DFT results

Within harmonic transition-state theory on optB88-vdW//rev-vdW-DF2, the dissociation of adsorbed TiBr₄ into adsorbed TiBr₃ and adsorbed Br on the Si-terminated (021) surface of C49-TiSi₂ (indexed with a < c < b) (remark: the same calculation in rev-vdW-DF2 missed its lab check on barriers; DFT didn't follow the whole path) is found to have a base-10 logarithm of the forward reaction rate constant in s⁻¹ at 200 °C of 11.6, a base-10 logarithm of the forward reaction rate constant in s⁻¹ at 300 °C of 11.8, a base-10 logarithm of the forward reaction rate constant in s⁻¹ at 400 °C of 11.8 and a log10 of the reactive sticking probability at 300 °C of -0.1. The initial uptake of Hf(NO3)4 with no inhibitor on clean W(110) compared with amorphous SiO₂ with an OH density of 4.1 nm⁻² (partial pressure of the precursor: 10 Pa) was studied in transition-state theory on r²SCAN+rVV10 (no better than guessing on published processes) (remark: this method missed its lab check on sticking probabilities; first steps on ideal surfaces, not a film's selectivity; one patch of a glass that a learned potential made; the limits are for a further step that takes 1 s or no time; the slab has a lower form; this approach missed its lab check on selectivity; uptake on W(110) may be too high), where its lower limit of log10 of the uptake-rate ratio W(110)/SiO₂ at 150 °C equals 0.0 and its upper bound on log10 of the uptake-rate ratio, W(110) to SiO₂, at 150 °C equals 1.8.